Q: What does DFT-HSE06 give for a (010)-oriented triclinic LiC2HO2 surface (space group P-1, #2) (t_film = 4.7 Å)?
A: The conduction band minimum below the vacuum level is 2.53 eV.

Q: What does DFT-PBEsol give for a (100)-oriented tetragonal GaAl4N5 surface (space group I-4, #82) (t_film = 7.0 Å)?
A: The computed band gap is 0.40 eV.

Q: What does r2SCAN+SOC give for tetragonal Ba2Au3Ga4Ge (space group P-4m2, #115)?
A: The density of electronic states g(E) within roughly 0.4 eV on either side of the Fermi level is 0.467 states/eV per atom.

Task: estimate the AM05 result for Al-site Pb (Pb(Al)) (4-fold site) in monoclinic Al4TiO8 (space group C2/m, #12) (1 out of 12).
Answer: net spin magnetic moment per cell 1 Bohr magnetons and highest spin moment of any atom 0.225 Bohr magnetons